Calculations on ScGe2NbO6 (Amm2) (-2% biaxial strain in the (001) plane) with PET-MAD-S 1.6 (machine-learned potential) yield a volume of 13.4 Å³ per atom.